DFT results

We ran r2SCAN on Ag substituting for In in wurtzite InN (P6₃mc) and found that its distance between Ag and its nearest neighbor N in the +2 charge state is 2.03 Å, its Ag off-site displacement, q = +2 is 0.78 Å, its distance between Ag and its nearest neighbor N in the +1 charge state is 2.18 Å and its Ag off-site displacement, q = +1 is 0.02 Å. We ran DD-RSH-CAM on Ag substituting for Al in Al₇BN₈ (Cm) (an ordered alloy, on the 4b site with 4 N neighbours at a mean 1.90 Å) and found that its distance between Ag and its nearest neighbor N in the -1 charge state is 2.13 Å, its Ag off-site displacement, q = -1 is 0.24 Å, its distance between Ag and its nearest neighbor N in the -2 charge state is 2.20 Å, its Ag off-site displacement, q = -2 is 0.21 Å, its distance between Ag and its nearest neighbor N in the -4 charge state is 2.19 Å and its Ag off-site displacement, q = -4 is 0.25 Å.